DFT-PBEsol predicts that a neutral hydrogen interstitial defect (H_{i}) in La2 Ni1 O6 Zn1 in C2/m (40-atom simulation cell) (remark: doubtful: the moment doesn't fit the electron count, so bands are partly filled on this k-mesh) has a net μ_spin per cell of 0.794 Bohr magnetons and a max. atomic spin moment ms of 0.232 Bohr magnetons.
DFT-r2SCAN predicts that a substitutional antimony impurity at the silicon site (SbSi) (site 2 of 2) in Lu1 Nb1 O8 Si2 in I-4 (sublattice concentration 1/8) has a net μ_spin per cell of 1 Bohr magnetons and a max. atomic spin moment ms of 0.156 Bohr magnetons.
MS-PBEl gives a substitutional lead impurity at the tantalum site (PbTa) in Ba2 La1 O6 Ta1 in R-3 (sublattice concentration 1/4) a net μ_spin per cell of 0.999 Bohr magnetons and a max. atomic spin moment ms of 0.133 Bohr magnetons.
DFT-r2SCAN predicts that a neutral hydrogen interstitial defect (H_{i}) in Br5 Fr2 Na3 in C2/m (30-atom simulation cell) has a net μ_spin per cell of 1 Bohr magnetons.
WC gives a substitutional lutetium impurity at the barium site (LuBa) in NiAs-type baria (12.5% Lu doping) (remark: doubtful) a net μ_spin per cell of 0.312 Bohr magnetons and a max. atomic spin moment ms of 0.010 Bohr magnetons.
N12 gives a substitutional iron impurity at the copper site (FeCu) in wurtzite-stannite copper zinc silicon selenide (sublattice concentration 1/8) a net μ_spin per cell of 3.067 Bohr magnetons and a max. atomic spin moment ms of 2.594 Bohr magnetons.
TASK gives neutral niobium on the magnesium site (NbMg) in Mg1 Nb2 S4 in Pnnm (28-atom simulation cell) (remark: doubtful: a missing or small moment may come from starting with too little spin, or none) a net μ_spin per cell of 1 Bohr magnetons and a max. atomic spin moment ms of 0.766 Bohr magnetons.
PBE0 predicts that Ti substituting for Ga (site 2 of 4) in CdGa4P4S in Cm (1 in 12) has a net μ_spin per cell of 1 Bohr magnetons and a max. atomic spin moment ms of 0.826 Bohr magnetons.
DFT-PBEsol gives a substitutional arsenic impurity at the zinc site (AsZn) in zinc-blende ZnS (sublattice concentration 1/27) (remark: doubtful: the moment doesn't fit the electron count, so bands are partly filled on this k-mesh) a net μ_spin per cell of 0.750 Bohr magnetons and a max. atomic spin moment ms of 0.229 Bohr magnetons.
DFT-PBEsol gives a neutral missing copper atom (VCu) in Co4 Cu1 Nb1 in F-43m (24-atom simulation cell) (remark: doubtful) a net μ_spin per cell of 11.6 Bohr magnetons.
DFT-PBEsol predicts that a neutral missing arsenic atom (VAs) (site 4 of 4) in Al5 As6 In1 in R3 (24-atom simulation cell) (remark: doubtful) has a net μ_spin per cell of 0.277 Bohr magnetons and a max. atomic spin moment ms of 0.016 Bohr magnetons.
DFT-PBEsol gives a substitutional manganese impurity at the cadmium site (MnCd) in cadmium carbodiimide in R-3m (sublattice concentration 1/13) a net μ_spin per cell of 5 Bohr magnetons and a max. atomic spin moment ms of 4.233 Bohr magnetons.
DFT-PBEsol predicts that a neutral missing cesium atom (VCs) in Cs1 I2 Li1 in Immm (32-atom simulation cell) (remark: doubtful) has a net μ_spin per cell of 0.086 Bohr magnetons and a max. atomic spin moment ms of 0.010 Bohr magnetons.
DFT-PBEsol predicts that a substitutional antimony impurity at the selenium site (SbSe) in Be2 Se1 Te1 in P-4m2 (sublattice concentration 1/16) (remark: doubtful: the moment doesn't fit the electron count, so bands are partly filled on this k-mesh) has a net μ_spin per cell of 0.677 Bohr magnetons and a max. atomic spin moment ms of 0.092 Bohr magnetons.
DFT-r2SCAN gives Se substituting for Al in MgAl2O4 in Cmcm (1 in 12) a net μ_spin per cell of 1 Bohr magnetons.
Hartree-Fock predicts that a substitutional sodium impurity at the lithium site (NaLi) (site 2 of 2) in Co1 Li6 O4 in P42/nmc (sublattice concentration 1/24) has a net μ_spin per cell of 12 Bohr magnetons and a max. atomic spin moment ms of 2.780 Bohr magnetons.
DFT-r2SCAN gives a substitutional arsenic impurity at the sulfur site (AsS) in Hg1 In4 P4 S1 in R3m (sublattice concentration 1/4) (remark: doubtful: the moment doesn't fit the electron count, so bands are partly filled on this k-mesh) a net μ_spin per cell of 0.553 Bohr magnetons and a max. atomic spin moment ms of 0.149 Bohr magnetons.
DFT-r2SCAN gives a substitutional manganese impurity at the iron site (MnFe) (4-fold site) in Cu1 Fe4 Ni1 O8 in C2/m (25% Mn doping) (remark: doubtful) a net μ_spin per cell of 20 Bohr magnetons and a max. atomic spin moment ms of 4.066 Bohr magnetons.
DFT-r2SCAN predicts that a substitutional ruthenium impurity at the tin site (RuSn) in L12 Pd3Sn in Pm-3m (sublattice concentration 1/8) (remark: doubtful: the moment doesn't fit the electron count, so bands are partly filled on this k-mesh) has a net μ_spin per cell of 4.37 Bohr magnetons and a max. atomic spin moment ms of 2.650 Bohr magnetons.
DFT-PBEsol gives a substitutional rhodium impurity at the calcium site (RhCa) in calcium difluoride in Pnma (sublattice concentration 1/8) a net μ_spin per cell of 3 Bohr magnetons and a max. atomic spin moment ms of 2.255 Bohr magnetons.
r²SCAN+D3(BJ) gives a substitutional sulfur impurity at the bromine site (SBr) in potassium bromoplatinite in P4/mmm (sublattice concentration 1/16) a net μ_spin per cell of 1 Bohr magnetons.
r²SCAN+rVV10 gives a substitutional lead impurity at the gold site (PbAu) in Au1 K1 Rb1 Sb1 in Amm2 (sublattice concentration 1/8) a net μ_spin per cell of 1 Bohr magnetons and a max. atomic spin moment ms of 0.247 Bohr magnetons.
DFT-PBEsol predicts that a substitutional cesium impurity at the barium site (CsBa) in barium dicarbide in C2/c (12.5% Cs doping) (remark: doubtful: the cell isn't fully relaxed) has a net μ_spin per cell of 0.913 Bohr magnetons and a max. atomic spin moment ms of 0.029 Bohr magnetons.
DFT-r2SCAN predicts that a substitutional carbon impurity at the nitrogen site (CN) (1-fold site) in lithium azide in R-3m (sublattice concentration 1/24) has a net μ_spin per cell of 1 Bohr magnetons and a max. atomic spin moment ms of 0.394 Bohr magnetons.